Calculated properties

| crystal | system | functional | remark | result |
|---|---|---|---|---|
| amorphous In-Ga-Zn oxide (In:Ga:Zn = 3:2:1) | O atom (bonded to 3 In and 1 Ga at 1.89 to 2.36 Å), defect-free, quenched sample 5 | r2SCAN meta-GGA | such values missed their lab check; a learned potential made the glass | ¹⁷O quadrupole coupling constant (C_Q) 3.12 MHz; asymmetry parameter of the nuclear quadrupole interaction 0.44 |
| low-cristobalite SiO2(101) (single-silanol coverage: 4.9 nm⁻²) | gain peak (mostly the C-H stretch of CH bonded to two C and Ru; the lower in wavenumber of 2 such) in the infrared difference spectrum (after less before, reacting groups only, field normal to the surface, 20 cm-1 line width) of the step Ru(chd)(CO)3 → Ru(chd)(CO)2* + CO (chd = 1,3-cyclohexadiene), slab model with a cell area of 1.6 nm² | r2SCAN+rVV10 | such values missed their lab check in r2SCAN+rVV10; the product may have lower forms | band position (harmonic approximation) 3119 cm⁻¹ |